Calculated properties

bare molybdenum(110), reaction [C5H7O2]* + Mo(NMe2)4 → NMe2* + [C5H7O2]Mo(NMe2)3* (Mo(NMe2)4 = tetrakis(dimethylamido)molybdenum) at a full inhibitor layer of acetylacetone (enol) (bound by Hacac → C5H7O2* + ½ H2; 3.3 per nm²), less one molecule per cell,, 1.54 nm² cell by optB88-vdW//r²SCAN+rVV10 (remark: not checked against measurements; the reference layer relaxed to a lower form) => reaction energy (from the separated reactants to the adsorbed products) 1.82 eV
N₂(a) → 2 N(a) over Ru(10-15) by r²SCAN+rVV10//rev-vdW-DF2 (remark: not checked against measurements) => reaction energy (each species adsorbed separately) -1.38 eV
bare tungsten(110), reaction Hthd → C11H19O2* + H* (in which further bonds part too; Hthd = 2,2,6,6-tetramethyl-3,5-heptanedione (enol)), 1.48 nm² cell by rev-vdW-DF2//r²SCAN+rVV10 (remark: not checked against measurements; other bonds change too) => reaction energy (from the separated reactants to the adsorbed products) -3.18 eV
bond-breaking step N₂H₄* → NH₂NH* + hydrogen adatom on iridium (111) with a preadsorbed NH density of 7.8 nm⁻², 1.03 nm² cell by optB88-vdW//rev-vdW-DF2 (remark: not checked against measurements; the layer rearranges into a higher form than its reference, and a lower one may exist) => reaction energy (each species adsorbed separately) 0.03 eV
dissociation of adsorbed CoI₂ into adsorbed CoI and I on the Al/Co-terminated CoAl(110) surface by optB88-vdW//rev-vdW-DF2 (remark: this method puts whole depositions too far uphill; the program warned about an electronic state) => reaction energy (each species adsorbed separately) -0.15 eV
the reaction H2O* → OH* + H* on Ni/Si-terminated NiSi(010) (axes b < a < c) by optB88-vdW//rev-vdW-DF2 (remark: not checked against measurements) => reaction energy (each species adsorbed separately) -1.13 eV
non-crystalline SiCN hydrogenated to 39 at.% H (cell formula Si₃₆N₂₂C₂₈H₅₄), reaction Si-H + HCl → Si-Cl + H2 of one molecule with one Si-H bond, at one 1.5 Å bond picked as typical, with the attacked Si bonded to 1 H, 1 N and 2 C, and the leaving H to 1 Si by rev-vdW-DF2 on r²SCAN+rVV10 geometries (remark: the same calculation in r2SCAN+rVV10 missed its lab check on reaction energies; the glass is a bond-switching model) => reaction energy (from the free gas and the empty glass, with the by-product removed to the gas, negative if favourable) -1.05 eV
surface reaction MoCl₄(a) → MoCl₃(a) + Cl(a) on the Si termination of hexagonal MoSi₂(10-11) by rev-vdW-DF2 (remark: this method puts whole depositions too far uphill; the surface itself rearranges) => reaction energy (each species adsorbed separately) -1.05 eV
formation of AlCl₂* and N(CH₃)₂* from Al(N(CH₃)₂)Cl₂* on the Al-terminated γ-TiAl(110) slab by rev-vdW-DF2 (remark: this method puts whole depositions too far uphill) => reaction energy (each species adsorbed separately) 0.39 eV
bare TiN(100), etch step *Ti + *NH2 + HF(g) → *Ti-F + NH3(g) (HF turning NH2 into NH3; once the site has reacted with 2 HF), 1.16 nm² cell by r²SCAN+rVV10 (remark: not checked against measurements; its electronic state is in doubt) => reaction energy (from the separated reactants to the adsorbed products, before desorption) -2.11 eV, desorption energy of the gaseous product 1.47 eV
otherwise clean Si₀.₅Ge₀.₅(001)-(2×1) strained to the Si lattice constant (−2.0%), reaction H* + H* → H2(g) (recombinative desorption) at neighbouring atoms of two dimers in one row (Si-H and Si-H), 2.36 nm² cell by rev-vdW-DF2//r²SCAN+rVV10 (remark: not checked against measurements; one random arrangement of the alloy) => reaction energy (to the separated products) 1.49 eV, reaction energy (to the adsorbed products, before desorption) 1.51 eV
Si(111), with one F on each top Si atom, etch step (*Si)SiF3 → *SiF + SiF2(g) (SiF2 leaving; once the site has reacted with 2 F2), 1.15 nm² cell by HSE06-D3(BJ)//r²SCAN+rVV10 with a ωB97M-V cluster correction (remark: not checked against measurements; an adsorbed atom starts beneath the surface) => reaction energy (to the adsorbed products, before desorption) 1.21 eV
reaction Ru(acac)2* + H* → Ru(acac)* + Hacac* on Ru/Si-terminated CsCl-type RuSi(110), Hacac: acetylacetone (enol), acac: acetylacetonate by RPBE//rev-vdW-DF2 (remark: this method puts whole depositions too far uphill) => reaction energy (each species adsorbed separately) -0.42 eV
hydroxylated m-ZrO₂(-111) with 4.5 bridging OH/nm², reaction C4H12NOSi* + H2O → C4H13NOSi + OH* at a full inhibitor layer of bis(dimethylamino)dimethylsilane (bound by SiMe2(NMe2)2 + H* → SiC4H12N* + C2H7N; 2.3 per nm²), 1.33 nm² cell by r²SCAN+rVV10 (remark: this method missed its lab check on layers' densities and losses) => reaction energy (from the separated reactants to the adsorbed products) -0.24 eV, reaction energy (from the separated reactants to the separated products) 1.16 eV, desorption energy of the gaseous product 1.40 eV
a-SiO₂ with an OH site density of 4.1 sites/nm², reaction O-H* + ZrCp(NMe2)3 → O-Zr(C5H5)(NMe2)2* + HNMe2 (with further changes of bonds; ZrCp(NMe2)3 = (cyclopentadienyl)tris(dimethylamido)zirconium), 1.45 nm² cell by optB88-vdW//r²SCAN+rVV10 (remark: not checked against measurements; one patch of a glass that a learned potential made; other bonds change too; the slab has a lower form) => reaction energy (from the separated reactants to the separated products) -2.32 eV
fluorinated β-Ga₂O₃(010) with 11.6 F/nm², ligand transfer F* + AlCl(CH3)2 → Cl* + AlF(CH3)2, which hands Cl to a top Ga atom (originally bonded to 3 F and 2 O; already with 2 Cl in place of as many F), 1.37 nm² cell by RPBE//r²SCAN+rVV10 (remark: not checked against measurements; other bonds change too; the ligand ends on another atom; the surface is metastable, as it has a lower form) => reaction energy (from the separated reactants to the separated products) -0.40 eV, desorption energy of the gaseous product -0.15 eV
Si₂N₂O with an amorphous structure, reaction Si-N + H2O → Si-OH + H-N of one molecule with one Si-N bond, at one 1.75 Å bond picked as typical, with the attacked Si bonded to 4 N, and the leaving N to 3 Si at angles of 109° and 121° to the bond by r²SCAN on r²SCAN+rVV10 geometries (remark: the same calculation in r2SCAN+rVV10 missed its lab check on reaction energies; a learned potential made the glass; the attacked bond doesn't fully break) => reaction energy (from the free gas and the empty glass, negative if favourable) 1.35 eV
surface decomposition of Si₂H₆* to SiH₃SiH₂* + H* on the Si termination of NiSi₂(111) by optB88-vdW//rev-vdW-DF2 (remark: not checked against measurements) => reaction energy (each species adsorbed separately) -0.74 eV
α-AlF₃(01-12) at the hexacoordinated surface site, ligand transfer F* + Si(CH3)4 → CH3* + SiF(CH3)3, which hands CH3 to a top Al atom (originally bonded to 6 F), 1.92 nm² cell by ωB97M-V//r²SCAN+rVV10 (remark: not checked against measurements; the product has a lower form) => reaction energy (from the separated reactants to the separated products) 1.70 eV, desorption energy of the gaseous product 1.57 eV
dissociation of adsorbed AlHCl into AlH* and Cl* on Al-terminated θ-CuAl₂(001) by RPBE//rev-vdW-DF2 (remark: this method puts whole depositions too far uphill) => reaction energy (each species adsorbed separately) 0.12 eV
Rh(211): Rh(C₂H₄)(acac)* -> Rh(C₂H₄)* + acac*, acac: acetylacetonate by RPBE//rev-vdW-DF2 (remark: this method puts whole depositions too far uphill) => reaction energy (each species adsorbed separately) -0.77 eV
dissociation of adsorbed C₂H₅ into adsorbed CH₃CH and H on the Al/Ir-terminated IrAl(110) surface by optB88-vdW//rev-vdW-DF2 (remark: not checked against measurements) => reaction energy (each species adsorbed separately) 0.00 eV
dissociation of adsorbed CH₃CHNCH₃ into adsorbed CH₃CNCH₃ and H on the Al/Rh-terminated RhAl(110) surface by r²SCAN+rVV10//rev-vdW-DF2 (remark: not checked against measurements) => reaction energy (each species adsorbed separately) -0.61 eV
step in which adsorbed AlH(CH₃)₂Cl and adsorbed RuCl₃ react to give adsorbed Ru(CH₃)Cl₃ and adsorbed AlH(CH₃)Cl on Al-terminated RuAl(100) by r²SCAN+rVV10//rev-vdW-DF2 (remark: this method puts whole depositions too far uphill; a bond is so stretched that an adsorbate may be little more than its pieces) => reaction energy (each species adsorbed separately) -0.44 eV
OSG (SiCOH) with one methyl group per Si atom (modeled as Si₂₂C₂₂O₃₃H₆₆), reaction Si-O + H2 → Si-H + H-O of one molecule with one Si-O bond, at one 1.63 Å bond picked as typical, with the attacked Si bonded to 3 O and 1 C, and the leaving O to 2 Si at an angle of 148° to the bond by r²SCAN on r²SCAN+rVV10 geometries (remark: the same calculation in r2SCAN+rVV10 missed its lab check on reaction energies; the glass is a bond-switching model) => reaction energy (from the free gas and the empty glass, negative if favourable) 1.35 eV
surface reaction NH₃(ads) + F(ads) → NH₂(ads) + HF(ads) on Mo/N-terminated β-Mo₂N(001) by RPBE//rev-vdW-DF2 (remark: not checked against measurements; the program warned about an electronic state) => reaction energy (each species adsorbed separately) 1.29 eV
a-Al₂O₃ with an OH site density of 7.2 sites/nm², reaction [C8H17S]* + MoO2Cl2 → Cl* + [C8H17S]MoO2Cl at a full inhibitor layer of 1-octanethiol (bound by OctSH + OH* → C8H17S* + H2O; 4.5 per nm²), less one molecule per cell,, 1.11 nm² cell by optB88-vdW//r²SCAN+rVV10 (remark: not checked against measurements; one patch of a glass that a learned potential made; the slab has a lower form) => reaction energy (from the separated reactants to the adsorbed products) -0.77 eV, reaction energy (from the separated reactants to the separated products) 0.95 eV
the reaction Ti(N(CH3)2)* → Ti* + N(CH3)2* on Si-terminated C54-TiSi2(111) by RPBE//rev-vdW-DF2 (remark: this method puts whole depositions too far uphill) => reaction energy (each species adsorbed separately) 0.80 eV
dissociation of adsorbed BN into adsorbed B and N on Si-terminated tetragonal WSi₂(112) by optB88-vdW//rev-vdW-DF2 (remark: not checked against measurements; the surface itself rearranges; an adsorbed atom has sunk below the surface) => reaction energy (each species adsorbed separately) -0.02 eV
the reaction SiH3OC(CH3)(CHC(CH3)(O))* → SiH2OC(CH3)(CHC(CH3)(O))* + H* on Si-terminated MnP-type RhSi(011) (axes b < a < c) by optB88-vdW//rev-vdW-DF2 (remark: not checked against measurements; a lower, chelated state may have been missed) => reaction energy (each species adsorbed separately) -1.41 eV
surface step TiBr* + H* → Ti* + HBr* over Al-terminated Al₃Ti(110) by r²SCAN+rVV10//rev-vdW-DF2 (remark: this method puts whole depositions too far uphill; the program warned about an electronic state) => reaction energy (each species adsorbed separately) 2.49 eV
amorphous Si₃N₄ surface with 4.3 NH₂ nm⁻² and 4.3 NH nm⁻², reaction N-H* + IiPr → N* and (IiPr·H)* (IiPr = 1,3-diisopropylimidazol-2-ylidene), 2.33 nm² cell by ωB97M-V//r²SCAN+rVV10 (remark: not checked against measurements; its edge-sharing tetrahedra may be unusually reactive; one patch of a glass that a learned potential made; the slab has a lower form) => reaction energy (from the separated reactants to the adsorbed products) -0.84 eV